Computed values

[r²SCAN] additional Sc atom in F-doped silica glass (SiOF) with 7% F, Fermi level at mid-gap (remark: not checked against measurements; the glass is a bond-switching model): preferred charge state = 1 e
[r²SCAN+rVV10] trimethylsilylated α-cristobalite SiO2(101) (2.4 OSiMe3/nm², 2.4 OH/nm²), band of the symmetric C-H stretch of CH3 bonded to Si (2 modes per cell) at the reacting site before the step O-H* + SiMe3(NMe2) → O-SiMe3* + HNMe2, 1.6 nm² cell (remark: such values missed their lab check in r2SCAN+rVV10; one of several forms of this termination): intensity-weighted band centre (harmonic) = 3015 1/cm, ν_anh (Morse estimate) = 2889 1/cm, harmonic vibrational frequency upon H-to-D isotopic substitution = 2167 1/cm
[HSE06] monoclinic ZrO2 (P2_1/c), Ge_Zr–Ca_Zr, in its lowest form at each charge (remark: not checked against measurements): relaxation volume in charge state -2 with the Fermi level at the valence band maximum = 4.0 Å^3, relaxation volume in charge state -2 with the Fermi level at the conduction band minimum = 5.1 Å^3, sensitivity of the defect formation energy to biaxial tensile strain in the (001) plane, charge state -2, electron chemical potential at the VBM = -49 meV/%, linear coefficient of E_f(ε) for uniaxial stress in the [100] direction, ε > 0 in tension, charge state -2, εF at the VBM = -97 meV/%
[PBEsol on HSE06 geometries] GaN, F_i–In_Ga, charge 0, spin 1/2, about C1 symmetry, nucleus: Ga with 4 N at 1.90 to 1.93 Å, 1.9 Å from the atom with the most spin (remark: this charge is never the stable one): net spin within the atom's Voronoi cell = -0.002 electrons
[r²SCAN] Rh (Fm-3m), free-standing (110) slab, 2.96 nm thick,, 22 atomic layers, 300 K, current along [1-10], by projection on atomic spheres (remark: magnetic here, unlike the bulk, perhaps spuriously; functionals differ widely on its moments): layer-resolved ballistic conductance fraction (layer 1 from the top) = 4.8 %, layer-resolved ballistic conductance fraction (layer 2 from the top) = 4.6 %, layer-resolved ballistic conductance fraction (layer 3 from the top) = 4.3 %, layer-resolved ballistic conductance fraction (layer 4 from the top) = 4.8 %, layer-resolved ballistic conductance fraction (layer 5 from the top) = 4.4 %, layer-resolved ballistic conductance fraction (layer 6 from the top) = 4.4 %
[RPBE ΔSCF on r²SCAN+rVV10 geometries] pristine iridium (111) substrate, surface Ir atom (bonded to 9 Ir, and to O of the adsorbate; 0.1 Å above the adsorbate-free surface's top heavy atom) beside the adsorbed product of the step AlMe2(OiPr) → AlMe(OiPr)* + Me*, coverage 0.98 per nm² (remark: its lab check passed, but had no case like this; the product may have lower forms): Ir 4f7/2 core-level binding energy relative to EF (calibrated against one experimental peak) = 60.74 eV, ΔBE(Ir 4f7/2) vs. the substrate peak = -0.07 eV
[PBEsol on HSE06 geometries] diamond cubic Si (Fd-3m), Se on Si's site next to Sn on Si's site, charge +1, spin 1/2, about C3v symmetry, nucleus: Si with 4 Si at 2.35 to 2.36 Å, 3.7 Å from the atom with the most spin, mean of 6 alike (remark: probably depends on the cell's size): net spin within the atom's Voronoi cell = 0.012 electrons
[transition-state theory on r²SCAN+rVV10 with PBEsol's prefactor] Sn/Ta(110), single adatom at a close-packed step (remark: this method missed its lab check on barriers; the program warned about an electronic state; the slab's magnetism may be an artefact; the prefactor is assumed, and may be tenfold off): exchange-mediated step-descent rate per path, 25 °C = 120 s⁻¹, exchange-mediated step-descent rate per path, 100 °C = 13000 s⁻¹, exchange-mediated step-descent rate per path, 250 °C = 2.5e+06 s⁻¹, exchange-mediated step-descent rate per path, 400 °C = 4.8e+07 s⁻¹
[RPBE] W substituting for Si at the coincidence interface of Si-terminated CoSi2(111) with N-terminated WC-type TaN(0001), one solute atom per 0.86 nm², matched at 7:12 surface cells, rotated by 10.9°, TaN strained by -2.2% and -2.2% (remark: the same calculation in r2SCAN missed its lab check; an idealized interface, with no sites tried inside the TaN; a lower structure may exist; the clean interface may be only metastable; the conductor would break within itself first; the fracture surfaces are metastable): effect of solute on work of separation, per solute atom, Rice-Wang (positive = cohesion-enhancing, negative = embrittling), TaN-side fracture surface carrying the solute = 0.77 eV
[rev-vdW-DF2//r²SCAN+rVV10] H-covered AlN(000-1), reaction Zn(C2H5)2(g) + H* → ZnC2H5* + C2H6(g) (exchange with a surface group; the molecule's C atom bonds to the surface group's H atom, and the rest of the molecule stays on the surface) at a surface N atom, H on three top atoms in four, 1.00 nm² cell (remark: not checked against measurements): reaction barrier with respect to the adsorbed initial state = 0.99 eV, relative energy of the TS (separated reactants = 0) = -0.01 eV, reverse activation energy relative to the adsorbed products = 1.10 eV, effective barrier with desorption included (largest climb from any state to a later one along the reaction path) = 0.99 eV
[HSE06-D3(BJ)//r²SCAN+rVV10] Si0.5Ge0.5(100)-(2×1), with one H on each dimer atom, etch step (*GeH)(*Si)2SiH + F2(g) → (*GeH)(*Si)SiHF + *SiF (F2 breaking the Si-Si back bond), at the Si that starts bonded to H at 1.49, Si at 2.35, Si at 2.36 and Ge at 2.46 Å, whose 2.36 Å bond breaks, 1.22 nm² cell (remark: not checked against measurements; one random arrangement of the alloy): reaction energy from separated reactants to product = -6.82 eV
[PBEsol on HSE06 geometries] InGaZnO4 (P2/m), W on In's site next to a vacancy of Zn, Ga and Zn ordered in rows, charge 0, spin 1/2, on the In site with 6 O at a mean 2.19 Å, about C1 symmetry, nucleus: Ga with 5 O at 1.86 to 2.04 Å, 3.15 Å from the atom with the most spin (remark: sensitive to the k-mesh): ⁶⁹Ga quadrupole coupling constant = 18.6 MHz, net spin within the atom's Voronoi cell = 0.011 electrons
[r²SCAN on HSE06 geometries] baddeleyite-type HfO2, Sn_Hf–S_O, charge -1, spin 1/2, on the O site with 3 Hf at a mean 2.08 Å, about C1 symmetry, nucleus: Hf with 7 O at 2.06 to 2.20 Å, 3.88 Å from the atom with the most spin (remark: this charge is never the stable one): net spin within the atom's Voronoi cell = 0.010 electrons
[rev-vdW-DF2] an adlayer of MoO3 on Mo(111), 1.2 nm² cell (remark: not checked against measurements; at best metastable in rev-vdW-DF2): mean adsorption energy per adsorbate at 5.0 per nm² (negative values mean binding) = -6.11 eV
[HSE06] corundum (Al2O3), H_i–Ca_Al, in its lowest form at each charge (remark: not checked against measurements): lowest eigenvalue of the elastic dipole tensor in charge state 0 (positive for lattice expansion) = 20.0 eV, middle principal value of the elastic dipole tensor Pij at q = 0 (positive = expands the crystal) = 24.1 eV, highest principal component of the elastic dipole tensor, P_max (charge state 0, positive for expansion of the host) = 27.8 eV
[LAK on r²SCAN geometries] a-GaZnO (Ga:Zn = 1:1), Ga atom (with a share of the trapped electrons; neighbours O at 1.85, 1.87 and 1.94 Å; nearest metal Ga at 2.59 Å; 3.73 Å from the defect) at interstitial H (charge -1; as a hydroxyl; nearest metals Zn at 2.2 Å, Zn at 2.4 Å, Ga at 2.5 Å, Ga at 3.0 Å and Ga at 3.0 Å) (remark: such values missed their lab check; a learned potential made the glass; metals trap two of the electrons; includes a lasting rearrangement of the glass; the sign means little, as η is near 1): NQCC C_Q for Ga-71 = 14.3 MHz, electric-field-gradient (EFG) asymmetry η = 0.96
[HSE06] 4H-SiC (P63mc), F on C's site next to Ti on Si's site, 4H polytype, charge 0, spin 1/2, on the hexagonal site of Si and the quasi-cubic site of C, about Cs symmetry, nucleus: C with 4 Si at 1.89 to 1.93 Å, 3.48 Å from the atom with the most spin, mean of 2 alike: ¹³C isotropic hyperfine parameter a_iso = 26.7 MHz, ¹³C anisotropic hyperfine parameter b (A∥ = a + 2b) = 2.86 MHz, net spin within the atom's Voronoi cell = 0.034 electrons, atomic s spin population ρs (PAW sphere) = 0.004 electrons, PAW-sphere p spin population of the atom = 0.014 electrons
[G0W0@ωB97X-D3(BJ)//ωB97X-D3(BJ)] gaseous V(NEtMe)2, name: bis(ethylmethylamido)vanadium (remark: not checked against measurements): electron binding energy of occupied level 19, numbered downward from the highest with degenerate levels taken together = 19.1 eV, electron binding energy of occupied level 20, numbered downward from the highest with degenerate levels taken together = 21.2 eV, electron binding energy of occupied level 21, numbered downward from the highest with degenerate levels taken together = 24.0 eV, electron binding energy of occupied level 22, numbered downward from the highest with degenerate levels taken together = 26.7 eV
[rev-vdW-DF2//r²SCAN+rVV10] initially bare hexagonal La2O3(0001), after replacing 3.3 O per nm² by 2 F each, reaction O(surface) + 2 HF(g) → 2 F(surface) + H2O(g), 1.20 nm² cell (remark: not checked against measurements; a rebuilt layer, which a real surface needn't reach): average ΔE of reaction over the coverage range from zero to the present coverage = -2.97 eV, mean reaction energy between 1.7 nm⁻² and this coverage = -3.56 eV
[r²SCAN with HSE06 band edges] Pb2ZrTiO6 (R3m), Fe_i center (remark: a lower state may be missing; such peaks were too low in GaN): Eem (radiative h⁺ capture, initial charge +2) = 1.43 eV
[GGA-PBEsol] pristine Ru(0001) slab, band of the antisymmetric Ru-N stretch of NH2 bonded to two Ru (one mode per cell) at the reacting site before the step NH2* → NH* + H* (earlier: NH2 is adsorbed alone), 1.0 nm² cell (remark: such values missed their lab check in r2SCAN+rVV10): harmonic vibrational frequency = 346 1/cm
[HSE06] rutile (TiO2), Mo_Ti center, charge -1, spin 3/2, about D2h symmetry, nucleus: Ti with 6 O at 1.92 to 2.00 Å, 3.56 Å from the atom with the most spin, mean of 4 alike (remark: not checked against measurements): ⁴⁷Ti QCC = -12.2 MHz, EFG asymmetry (Vxx − Vyy)/Vzz = 0.71
[DLPNO-CCSD(T)/CBS//B3LYP-D4 plus ωB97M-V/SMD solvation] Ge–Si bond cleavage in GeH2(SiH3)-SiH3 (a cluster model of SiGe) by HF2⁻ in aqueous solution, 2 further explicit waters, etchant at 1 mol/L, direct path with no adduct (remark: this method missed its lab check; ωB97M-V's barriers for Ge and SiGe are far above those from measured etch rates): Gibbs energy of activation at 25 °C taken as the largest increase from the reactants or any preceding minimum = 173.6 kJ mol⁻¹, log10 of the pseudo-first-order Eyring rate constant per bond in s⁻¹ at 25 °C and 1 mol/L etchant = -17.6
[r²SCAN+rVV10//rev-vdW-DF2] Si3H8 adsorbed on Ru/Si-terminated CsCl-type RuSi(110) precovered with 6.2 CO per nm², 0.97 nm² cell (remark: the same calculation in rev-vdW-DF2 missed its lab check on clean surfaces; it may split as it lands; an adsorbate has partly split): adsorption energy relative to that on the clean surface (positive = destabilized) = 2.83 eV